Relaxed structures from a DFT study of the aqueous cleavage of the Si-Si bond of SiHF2-SiH3 (a cluster model of silicon) by water (helped by NH3); 3 further explicit waters

They can include metastable forms and fragments. Learned potentials proposed many of the starting structures.

The reactants' complex (2 F, 15 H, 1 N, 4 O and 2 Si atoms, singlet), relaxed in B3LYP-D4 in a continuum of water:
24
pbc="F F F"
F 1.959 -2.533 1.398
Si 0.739 -1.785 0.59
F 1.413 -0.328 0.345
Si 0.471 -3.008 -1.389
O 0.43 2.958 -1.013
N -0.003 1.159 3.14
O -0.003 0.845 -2.738
O -1.328 1.716 0.789
O -1.138 -0.515 -0.627
H -0.312 -1.696 1.615
H 1.333 -4.219 -1.367
H -0.946 -3.425 -1.53
H 0.859 -2.161 -2.545
H 0.326 2.258 -1.703
H 0.099 3.77 -1.426
H 1.011 1.187 3.008
H -0.214 1.786 3.92
H -0.229 0.212 3.456
H -0.434 0.267 -2.064
H 0.799 0.368 -2.999
H -0.836 1.544 1.65
H -0.716 2.251 0.234
H -2 -0.956 -0.683
H -1.283 0.304 -0.062

The products' complex (2 F, 15 H, 1 N, 4 O and 2 Si atoms, singlet), relaxed in B3LYP-D4 in a continuum of water:
24
pbc="F F F"
F -0.524 -0.076 -2.271
Si -1.055 -1.393 -1.268
F -1.586 -2.705 -0.265
Si -0.294 -0.694 3.205
O -0.735 1.909 0.678
N 1.757 0.848 -0.157
O -1.988 -0.291 -0.393
O 1.627 1.44 -2.978
O 0.548 -1.625 -0.794
H -1.603 -2.071 -2.462
H -0.095 -1.744 4.236
H -0.236 0.64 3.849
H -1.618 -0.882 2.566
H -1.242 1.167 0.266
H -1 2.7 0.185
H 2.568 0.912 0.465
H 0.803 0.923 -2.856
H 0.938 1.358 0.243
H 1.972 1.244 -1.09
H -2.47 -0.702 0.34
H 1.33 2.325 -3.242
H 1.47 -0.145 -0.295
H 0.656 -2.336 -0.145
H 0.775 -0.803 2.185

An intermediate (2 F, 15 H, 1 N, 4 O and 2 Si atoms, singlet), relaxed in B3LYP-D4 in a continuum of water:
24
pbc="F F F"
F -2.551 -0.122 0.506
Si -1.706 -0.104 -1.049
F -0.84 -0.06 -2.609
Si -0.497 -2.002 -0.339
O 1.847 0.386 -2.438
N 0.57 1.514 1.535
O 2.662 0.174 0.184
O -1.416 0.033 2.99
O -1.164 1.464 -0.692
H -2.996 -0.226 -1.77
H 0.561 -2.464 -1.279
H 0.154 -1.774 0.982
H -1.436 -3.147 -0.148
H 0.892 0.19 -2.564
H -0.079 1.693 0.739
H 0.881 2.396 1.953
H 0.044 0.951 2.233
H 1.389 0.984 1.159
H 2.75 -0.768 0.396
H -1.193 -0.866 3.277
H 2.309 -0.233 -3.023
H -1.886 -0.087 2.137
H -0.664 1.868 -1.418
H 2.369 0.198 -0.76

An intermediate (2 F, 15 H, 1 N, 4 O and 2 Si atoms, singlet), relaxed in B3LYP-D4 in a continuum of water:
24
pbc="F F F"
F 0.706 -0.493 -2.198
Si -0.323 0.741 -2.321
F 0.25 1.603 -3.548
Si -2.363 -1.924 -0.277
O -1.207 0.912 1.229
N 1.036 -1.702 0.612
O 2.227 2.318 0.214
O -0.245 1.684 -1.024
O 1.391 0.616 2.168
H -1.636 0.218 -2.686
H -3.588 -1.165 -0.771
H -3.091 -3.057 0.434
H -2.05 -2.66 -1.574
H -0.373 0.789 1.739
H -1.483 -0.005 0.959
H 1.27 -0.9 1.241
H -0.003 -1.696 0.426
H 1.535 -1.601 -0.279
H 2.296 3.262 0.427
H 1.397 2.232 -0.301
H -0.664 1.407 -0.128
H 1.303 -2.588 1.054
H 1.814 0.713 3.034
H 1.799 1.296 1.572
